Calculated properties

(110) surface of molybdenum, initially bare, with 10.7 hydrogen atoms added per square nanometer, recoil ejection of MoH from the surface, single trajectory, E_recoil = 8.915 eV, whole-group kick of MoH (shared ligands counted) outward along the normal, 10 Mo-Mo + 2 Mo-H + 2 H-Mo anchoring bonds, Mo depth 1.06 Å below the highest atom, 0.84 nm² cell at 0 K, departing fragment = kicked atoms + attached ligands − anything broken off by r²SCAN molecular dynamics → restoring force on the departing fragment at 13.89 fs 3.42 eV/Å, restoring force on the departing fragment at 27.09 fs 2.85 eV/Å, restoring force on the departing fragment at 40.98 fs 1.90 eV/Å, restoring force on the departing fragment at 57.6 fs 2.43 eV/Å, restoring force on the departing fragment at 77.4 fs 2.38 eV/Å, restoring force on the departing fragment at 101.6 fs 0.85 eV/Å
reconstructed a-Si3N4 surface with NH2 and NH groups, further modified with 6.9 HCl per nm², recoil ejection of SiCl2 from the surface, centre-of-mass kick of 28.07 eV on SiCl2 along the outward normal, anchored by 2 Si-N bonds, Si 4.09 Å under the highest atom, 1.16 nm² cell, 0 K, one trajectory, fragment defined as the kicked atoms plus attached ligands, excluding any that came off by r²SCAN molecular dynamics (remark: a learned potential made the glass) → restoring force on the departing fragment at 61.04 fs 2.74 eV/Å, restoring force on the departing fragment at 71.54 fs 2.59 eV/Å, restoring force on the departing fragment at 83.54 fs 1.76 eV/Å, restoring force on the departing fragment at 104.54 fs -0.69 eV/Å, restoring force on the departing fragment at 118.04 fs -0.34 eV/Å
OH-terminated a-Al2O3, reconstructed, then dosed with HF at 7.2 nm⁻², recoil ejection of AlF2 from the surface, outward-normal kick to AlF2 (1× Al-O, 2× Al-F surface bonds, Al at −1.99 Å relative to the highest atom), 1.11 nm² cell area, 0 K, one trajectory, 11.28 eV recoil, fragment comprising the kicked atoms and ligands that remained bound to them, less any that dissociated by r²SCAN molecular dynamics (remark: may be off, as the trajectory didn't conserve energy well; a learned potential made the glass) → restoring force on the departing fragment at 104.8 fs -1.02 eV/Å, restoring force on the departing fragment at 125.8 fs 1.13 eV/Å, restoring force on the departing fragment at 149.8 fs 0.86 eV/Å, restoring force on the departing fragment at 173.54 fs -1.84 eV/Å
a-HfO2 with OH at 6.7 per nm², then chlorine-substituted (Cl for OH, 6.7 per nm²), recoil ejection of HfCl from the surface, outward-normal kick to HfCl (2× Hf-O, 3× Hf-Cl surface bonds, Hf at −2.37 Å relative to the highest atom), 1.19 nm² cell area, 0 K, one trajectory, 15.26 eV recoil, fragment comprising the kicked atoms and ligands that remained bound to them, less any that dissociated by r²SCAN molecular dynamics (remark: a learned potential made the glass) → restoring force on the departing fragment at 158.71 fs 1.47 eV/Å, restoring force on the departing fragment at 197.01 fs 3.14 eV/Å, restoring force on the departing fragment at 240.72 fs 0.31 eV/Å
monolayer of MoS2, then modified (S replaced by 2 O: 11.5 per nm²), recoil ejection of MoO4 from the surface, kick along the outward normal to the group MoO4 as a whole with ligands that it shared with its neighbours, which has 2 Mo-O and 3 O-Mo bonds to the surface and whose Mo lies 1.85 Å below the highest atom, 1.40 nm² cell at 0 K, one trajectory after a recoil of 24.06 eV, the departing fragment being the kicked atoms with any ligands that hung on them, less any that have broken away by r²SCAN molecular dynamics → restoring force on the departing fragment at 9.73 fs 6.56 eV/Å, restoring force on the departing fragment at 20.14 fs 6.71 eV/Å, restoring force on the departing fragment at 30.7 fs 4.85 eV/Å, restoring force on the departing fragment at 42.78 fs 3.70 eV/Å, restoring force on the departing fragment at 57.12 fs 3.84 eV/Å, restoring force on the departing fragment at 69.76 fs 3.96 eV/Å